Simulation summary

Formula  Space group  measured  Functional  Result
hcp In  -  In (A6, I4/mmm): density = 7.31 g/cm³ (298 K); In (I4/mmm): cohesive energy = 57 kcal/mol (0 K, sublimation energy)  r²SCAN+rVV10  crystallographic density D_x 7.39 g/cm3; E_compound − E_competing phases 14 meV/atom; cohesion energy 2.63 eV per atom; DOS at the Fermi level 0.44 per eV per atom
Y₃BiO₆ (yttrium bismuth oxide)  #148  -  G0W0 from r²SCAN (with r²SCAN's spin-orbit coupling added)  calculated lowest direct energy gap at the G0W0 level including spin–orbit interaction 3.98 eV; calculated minimum direct gap minus fundamental gap from G0W0 with spin-orbit coupling 0.00 eV
Ti₅Nb₃SnO (titanium niobium tin oxide)  #20  -  PBEsol  crystallographic density D_x 6.80 g/cm3; E_compound − E_competing phases 93 meV/atom; DOS at the Fermi level 1.07 per eV per atom
SnGe₄ (tin germanide)  #88  -  HSE06  calculated bandgap 0.30 eV
Sb₉Te  #164  -  r²SCAN+D4  E_f -0.02 eV per atom
Y₂(AsO₄)(PO₄)  #119  -  r²SCAN  r2SCAN-calculated ε_inf 3.22
In₄GaAs₅ (indium gallium arsenide)  #82  -  the study of doping limits (r²SCAN+rVV10, against HSE06's band edges)  p-type pinning energy relative to the VBM -0.62 eV; depth of the n-type pinning level below the bottom of the conduction band -1.00 eV
In₄Sb₃Se (211) surface  #121  -  r²SCAN+rVV10  γ_surf 0.41 J/m²